Q: What does ωB97M-V//ωB97X-D3(BJ) give for the reactant complex of the gas-phase protolysis Ta(CH3O)4(OH) + H2O → Ta(CH3O)3(OH)2 + CH3OH (singlet) (remark: not checked against measurements)?
A: The enthalpy relative to the separated reactants at 298 K is -45.0 kJ mol⁻¹.

Q: What does harmonic transition-state theory on rev-vdW-DF2 give for HCOOH* → HCOO* + H* on Ir(111) precovered with 1.9 hfac nm⁻² (1.61 nm² cell, hfac: hexafluoroacetylacetonate) (remark: this method missed its lab check on clean surfaces' barriers)?
A: The log10 of the forward rate constant in s⁻¹ at 200 °C is 9.1, the log10 of the forward rate constant in s⁻¹ at 300 °C is 9.8, the log10 of the forward rate constant in s⁻¹ at 400 °C is 10.2 and the base-10 logarithm of the per-site reverse rate constant in s⁻¹ at 300 °C and unit coverages is 4.9.

Q: What does GGA-PBEsol give for randomly placed Pt atoms on Ru sites in RuAl [Pm-3m] (2.8 per 100 lattice sites, or 6% of the Ru sites)?
A: The minimum Pt–Pt nearest-neighbor distance is 2.97 Å, the d_min(Pt–Ru) is 2.93 Å, the d_min(Pt–Al) is 2.58 Å, the minimum Ru–Ru nearest-neighbor distance is 2.95 Å, the d_min(Ru–Al) is 2.54 Å and the minimum Al–Al nearest-neighbor distance is 2.88 Å.

Q: What does GGA-PBEsol give for the band of the symmetric N-H stretch of weakly hydrogen-bonded NH2 bonded to Si (one mode per cell) at the reacting site before the step N-H* + SiMe3(NMe2) → N-SiMe3* + HNMe2 on NH₂/NH-terminated amorphous Si₃N₄ (4.3 NH₂/nm², 4.3 NH/nm²) (lateral cell size 1.2 nm²) (remark: one small patch, and a learned potential made the glass)?
A: The d_avg of the bonds involved in the stretching mode is 1.030 Å.

Q: What does GGA-PBEsol give for the band of the Si-O stretch of OH bonded to Hf and Si (one mode per cell) at the reacting site after the step O-Hf(OMe)3* + H2S → O-Hf(OMe)2(SH)* + MeOH (earlier: Hf(OMe)4 monomer binds at O-H and loses OMe as MeOH) on Q³ α-cristobalite SiO₂(101) surface (4.9 SiOH nm⁻²) (lateral cell size 1.6 nm²) (remark: the product may have lower forms)?
A: The d_avg of the bonds involved in the stretching mode is 1.681 Å.

Task: estimate the r²SCAN ΔSCF on r²SCAN+rVV10 geometries result for a surface Zr atom (bonded to 6 O, and to O of the adsorbate; 0.9 Å below the adsorbate-free surface's top heavy atom; one of 2 alike) beside intact adsorbed CoCp(CO)2 on bare monoclinic ZrO2(-111) (coverage 0.75 per nm²) (remark: its lab check passed, but had no case like this; less sure for a transition metal in a compound).
Answer: Zr 3d5/2 core-level shift excluding final-state screening, relative to the same line of the substrate -0.01 eV

Q: What does r²SCAN give for Mg-doped polar orthorhombic Hf₀.₅Zr₀.₅O₂ (Pca2₁) with Mg on 6.25% of cation sites and charge-compensating vacancies on 3.12% of O sites ((111) thin film, in-plane biaxial strain -2%, one Hf₁₅Zr₁₅Mg₂O₆₂ quasirandom supercell, homogeneous ferroelectric switching along the Pbcm path in which O²⁻ penetrates the cation planes) (remark: the same calculation in r2SCAN+rVV10 missed its lab check; real films switch at far lower fields)?
A: The intrinsic switching field from the maximum slope of the energy path, forward is 21.6 MV/cm and the backward intrinsic coercive field (maximum-slope estimate from the switching path) is 15.7 MV/cm.

Q: What does rev-vdW-DF2 give for Ta(NH)I3 adsorbed on N-terminated ε-TaN(10-11) (remark: a pose with a barely broken bond is lower; some starts fell apart, so it may be short-lived)?
A: The nearest surface N distance from adsorbate Ta is 2.00 Å, the minimum Ta(ads)-Ta(surf) bond distance is 2.77 Å, the nearest surface Ta distance from adsorbate I is 2.83 Å, the nearest surface Ta distance from adsorbate N is 2.07 Å, the longest tantalum-iodine bond length in the adsorbate is 3.41 Å and the length of the Ta–N bond in the adsorbed state is 1.93 Å.